First-principles data

Y4PdAu2Zn intermetallic (R-3m); HISS; calculated band gap: 0.00 eV
lanthanum silver sulfide (La5AgS8) (I-4); DFT (r2SCAN); volume per atom: 23.7 Å³/atom
A15 Cr3Os; hybrid DFT (HSE06) (remark: doubtful: the average over energy may be far from the value at the Fermi level itself, and can even change the other way); density of states within about 0.2 eV of the Fermi energy: 0.719 states/eV per atom
Y4SiO8 (C2/m), 6 GPa; DFT (LDA); calculated band gap: 3.51 eV
ordered ScSi1.25Ge0.75 (Cm); rMS-RPBEl; density of states within about 0.4 eV of the Fermi energy: 0.388 states/eV per atom
TaPt2Pd intermetallic (Pmmn); DFT (r2SCAN); volume per atom: 15.5 Å³/atom
nickel aluminum arsenide (Ni12AlAs3) (P4/mmm); hybrid DFT (HSE06); density of states within about 0.4 eV of the Fermi energy: 0.421 states/eV per atom
Hf2RhNi3Al2 intermetallic (P3m1); MACE-MPA-0 (machine-learned potential); formation enthalpy: -0.71 eV per atom